Calculated properties

* Ce1 Cs2 I6 (No. 164): MS2 (remark: doubtful: it includes the strain energy of another functional's geometry) ΔHf -1.5 eV per atom
* Co1 Ir2, film, in (110) orientation,, t_film ≈ 9 Å, surface ∥ parent {100}_cubic, outermost Co → Fe: DFT-PBEsol electronic density of states near the Fermi level (within about 0.2 eV) 1.322 states/eV per atom, spin polarisation of the electronic states near the Fermi level -10.03 %, maximum local spin moment 2.628 μB
* C2 N2 Ti3 V1 (No. 8), (010) facet, d_slab = 4.5 Å: r2SCAN+D3(BJ)-ATM (remark: doubtful: it includes the strain energy of another functional's geometry) E_surf 3.6 J/m^2
* Cu4 Rh1 Zn5 (No. 123), (110) facet, d_slab = 4.2 Å: MACE-MPA-0 (machine-learned potential) E_surf 1.0 J/m^2
* TiPdSi (Pnma), Mn substituting for Ti, 25% Mn: optB86b-vdW M_tot per cell 3.066 μB, maximum local spin moment 3.216 μB
* Fe1 Nb14 W1 (No. 123): vdW-DF3-opt1 electronic density of states near the Fermi level (within about 0.4 eV) 1.171 states/eV per atom
* Mn1 S6 Ti2 (No. 12): hybrid DFT (HSE06) computed bandgap 0.4 eV
* Te8 Ti1 W1 Zr2 (No. 2): r2SCAN+rVV10 electronic density of states near the Fermi level (within about 0.4 eV) 0.515 states/eV per atom
* Mo2 Ta5, film, in (001) orientation,, t_film ≈ 14 Å, surface ∥ parent {310}_cubic, outermost Ta → Nb: hybrid DFT (HSE06) electronic density of states near the Fermi level (within about 0.2 eV) 0.670 states/eV per atom
* wurtzite gallium(III) arsenide, Ta_Ga defect, substituted fraction x = 1/24: DFT (r2SCAN) M_tot per cell 2 μB, maximum local spin moment 1.055 μB
* C5 Hf1 W1 Zr3 (No. 160), neutral V_C defect (site 4 of 5), 30-atom supercell: hybrid DFT (HSE06) electronic density of states near the Fermi level (within about 0.4 eV) 0.152 states/eV per atom
* Ir1 Ta3 Zr2 (No. 194), neutral V_Ta defect, 36-atom supercell: DFT-PBEsol electronic density of states near the Fermi level (within about 0.4 eV) 0.833 states/eV per atom
* Ag1 Sc1 Se3 Sr1 (No. 63): DFT (r2SCAN) onset energy of strong light absorption (abs. coeff. 10/μm) 2.291 eV, reflectance at 589 nm 30.16 %, refractive index at a wavelength of 589 nm 3.426, extinction coefficient κ (λ = 589 nm) 0.184, refractive index at a wavelength of 193 nm 2.020, extinction coefficient κ (λ = 193 nm) 1.724
* Hf2Ga2Al (Fdd2), (100) surface, 4.7 Å film: PET-OMAD-S (machine-learned potential) E_surf 1.7 J/m^2
* As1 Sc5 Te5 (No. 12), (100) facet, d_slab = 18.1 Å: DFT-PBEsol work function 4.0 eV
* Br1 Cl2 I1 Mn2 (No. 8), neutral V_Cl defect (site 1 of 2), 24-atom supercell: hybrid DFT (HSE06) M_tot per cell 1 μB, maximum local spin moment 4.630 μB